Simulation summary

## Zr$_{2}$TaNbGe$_{2}$ [No. 71]
r2SCAN results
volume: 18.6 Å³ per atom

## Ga5AlP2As4 [R3], +2.4% uniaxial strain along [1-100]
GFN1-xTB (tight binding) results
volume: 23.3 Å³ per atom

## Cs$_{2}$ZnSn [No. 63]
HSE06 results
volume: 45.1 Å³ per atom

## Ti4InSiC2 [P-6m2]
PBEsol results
volume: 13.6 Å³ per atom

## SrSc2HfO6 [P-3m1]
LDA results
volume: 13.0 Å³ per atom

## V$_{2}$Cu [No. 69]
PET-MAD-S 1.6 (machine-learned potential) results
volume: 12.6 Å³ per atom

## WAl [No. 2]
r2SCAN results
volume: 15.2 Å³ per atom

## Pd4S [P-421c]
HSE12 results
volume: 14.8 Å³ per atom